Within SCAN, calcite-type SrCO3 (R-3c) (+3% uniaxial strain along [1-100]) is found to have a computed smallest valence-to-conduction band gap at the same k-point of 5.350 eV. Within r2SCAN meta-GGA, B1 zirconium mononitride (uniaxially strained by +2.25% along [001]) is found to have an average DOS within approximately ±0.2 eV of the Fermi level of 0.324 states/eV per atom and a ⟨vF⟩ of 10.33 10⁵ m/s. Within PBE0@PBE, cubic double perovskite barium magnesium tungstate is found to have a computed Eg of 5.28 eV. NaZn2Al2 (I4/mmm) was studied in DFT-LDA, where its average DOS within approximately ±0.2 eV of the Fermi level equals 0.372 states/eV per atom. A sheet of P2Se3 (+2% uniaxial strain in its plane, at right angles to a shortest lattice vector, other dimensions held) was studied in DFT (PBEsol), where its EA equals 3.67 eV. Within r2SCAN+rVV10, ScCa2TaO6 (Pmm2, #25) (constrained to the ScPb2TaO6 lattice) (remark: doubtful) is found to have an orientationally averaged effective hole mass (harmonic average) of 1.550 m_e. chalcopyrite BeGeP2 was studied in SCAN, where its average volume per atom equals 17.5 Å^3/atom. hexagonal lanthanum oxysulphide was studied in PET-OMat-S (machine-learned potential), where its lowest ω_opt(Γ) (< 0 if imaginary) equals 98.41 cm⁻¹.